DFT results

Formula, System, Theory, Remark, Result
polar orthorhombic HfO2 (space group 29) with cation-site Sc at 6.25% and compensating O vacancies on 1.56% of the O sublattice, "fully relaxed, single Hf30Sc2O63 SQS", HSE06 on r2SCAN+rVV10 geometries, not checked against measurements, calculated E_gap (counting any defect levels) 5.06 eV
"GaN (wurtzite), Mg content 16.7% and Hf content 16.7% of cation sites", "fully relaxed, single Ga32Mg8Hf8N48 SQS", HSE06 on r2SCAN+rVV10 geometries, this method missed its lab check, calculated E_gap (counting any defect levels) 2.90 eV
cation-codoped polar orthorhombic HfO2 containing La (12.5% of cation sites) and Mo (6.25% of cation sites), "fully relaxed, single Hf26La4Mo2O64 SQS", HSE06 on r2SCAN+rVV10 geometries, not checked against measurements, calculated E_gap (counting any defect levels) 3.06 eV
wurtzite-structure GaN with 8.33% of its cation sites occupied by Sc, "(0001) film, equibiaxial strain 0%, one SQS realization, cell contents Ga44Sc4N48", DFT (r2SCAN), the same calculation in HSE06 missed its lab check, calculated E_gap (counting any defect levels) 2.56 eV
a parallel bilayer of MoS2 in AbA BcB stacking, "at -4% biaxial strain, sites lettered from the bottom, anions in capitals", DFT (LDA), not checked against measurements, calculated E_gap 1.41 eV
polar orthorhombic (Pca21) HfO2 with Ca on 6.25% of the cation sites and compensating vacancies on 3.12% of the O sites, "(111) film at -2% biaxial strain, one quasi-random Hf30Ca2O62 cell", DFT (r2SCAN), not checked against measurements, calculated E_gap (counting any defect levels) 4.09 eV
wurtzite ZnO:In with 12.5% cation-site substitution and 6.25% of cation sites vacant for charge compensation, "fully relaxed, single Zn39In6O48 SQS", DFT (LDA), the same calculation in HSE06 missed its lab check, calculated E_gap (counting any defect levels) 0.54 eV
"P42/nmc tetragonal Hf0.5Zr0.5O2, Sc on 6.25% of cation sites, compensating O vacancies on 1.56% of O sites", "εxx = εyy = -2% referred to the polar phase's (001) plane, this phase's own lowest-energy orientation, one SQS realization, Hf15Zr15Sc2O63", DFT (LDA), not checked against measurements, calculated E_gap (counting any defect levels) 3.97 eV
tetragonal ZrO2 (P42/nmc), "film constrained in plane to the (001) net of the polar phase, biaxially strained by -3%, in its own energetically favored orientation", DFT (LDA), not checked against measurements, calculated E_gap 3.96 eV
"Zr-doped t-HfO2 (P42/nmc, 75% Zr on cation sites)", "fully relaxed, single Zr24Hf8O64 SQS", HSE06 on r2SCAN+rVV10 geometries, -, calculated E_gap (counting any defect levels) 5.82 eV
8-formula-unit anatase TiO2 cell containing 1 In_Ti and 1 Cl_O, "most favorable arrangement found, P1 symmetry, no external stress", HSE06 on r2SCAN+rVV10 geometries, not checked against measurements; functionals give different forms of the anatase cell, calculated E_gap 4.02 eV
rock salt-type Al0.83Sc0.17N:Lu (4.17% of cations), "fully relaxed, single Al38Sc8Lu2N48 SQS", HSE06 on r2SCAN+rVV10 geometries, this method missed its lab check, calculated E_gap (counting any defect levels) 3.01 eV
LaAlO3 (perovskite), "epitaxial (111) film, 0% in-plane biaxial strain, C2/c symmetry", HSE06 on r2SCAN+rVV10 geometries, not checked against measurements; its symmetry isn't settled, calculated E_gap 5.15 eV
Zn0.67Mg0.33O in the NaCl (B1) structure with 8.33% yttrium on the metal sites and compensating metal vacancies on 4.17% of them, "fully relaxed, single Zn26Mg16Y4O48 SQS", HSE06 on r2SCAN+rVV10 geometries, this method missed its lab check, calculated E_gap (counting any defect levels) 3.72 eV
polar orthorhombic (Pca21) HfO2 with Ti on 12.5% of the cation sites, "(111) film at 0% biaxial strain, one quasi-random Hf28Ti4O64 cell", HSE06 on r2SCAN+rVV10 geometries, not checked against measurements, calculated E_gap (counting any defect levels) 4.59 eV
"Si:ZrO2 in the antipolar Pbca phase, 6.25 cation% Si", "εxx = εyy = -2% referred to the polar phase's (001) plane, this phase's own lowest-energy orientation, one SQS realization, Zr30Si2O64", DFT (LDA), not checked against measurements, calculated E_gap (counting any defect levels) 3.48 eV
"Hf0.5Zr0.5O2 in the polar orthorhombic Pca2_1 structure with Gd replacing 3.12% and Sc replacing 3.12% of the cations, charge-balanced by vacancies on 1.56% of the O sites", "fully relaxed, one Hf15Zr15GdScO63 SQS, lowest unconstrained polarization switching pathway found for 32 f.u.", HSE06 on r2SCAN+rVV10 geometries, 4f levels left out, calculated E_gap (at the transition state) 5.39 eV
cation-codoped polar orthorhombic ZrO2 containing Sc (6.25% of cation sites) and Ta (6.25% of cation sites), "zero stress, single Zr28Sc2Ta2O64 SQS, homogeneous polarization switching via the tetragonal phase", HSE06 on r2SCAN+rVV10 geometries, -, calculated E_gap (at the transition state) 5.48 eV
sphalerite-structure GaN:La (33.3 at.% of cations), "fully relaxed, single Ga32La16N48 SQS", HSE06 on r2SCAN+rVV10 geometries, this method missed its lab check, calculated E_gap (counting any defect levels) 2.52 eV
rutile TiO2 with 1 Hf for Ti in 8 formula units, "(110) film clamped to the lattice of SnO2, space group Cm", HSE06 on r2SCAN+rVV10 geometries, not checked against measurements; functionals give different space groups; for one orientation of the dopants, calculated E_gap 3.79 eV
monolayer GeS (SnS type), "biaxial strain: +4%, starting geometry for relaxation: polar", DFT (r2SCAN), not checked against measurements, calculated E_gap 2.24 eV
wurtzite-structure Al0.75Sc0.25N with 8.33% of its cation sites occupied by B, "(0001) epitaxial film, biaxial strain of 0%, alloy modelled by one Al32Sc12B4N48 SQS, spatially uniform P reversal passing through hexagonal BN-like layers", HSE06 on r2SCAN+rVV10 geometries, -, calculated E_gap (at the transition state) 2.98 eV
rutile TiO2 supercell (8 formula units) with 3 Sn substituting for Ti, "one quasi-random cell, stress-free, space group Imm2", DD-PBE0 on r2SCAN+rVV10 geometries, not checked against measurements; functionals give different space groups, calculated E_gap 3.44 eV
tetragonal (P42/nmc) ZrO2 with Dy on 18.8% of the cation sites and compensating vacancies on 4.69% of the O sites, "stress-free, one quasi-random Zr26Dy6O61 cell", DFT (LDA), not checked against measurements; nearer to cubic than to tetragonal; 4f levels left out, calculated E_gap (counting any defect levels) 3.74 eV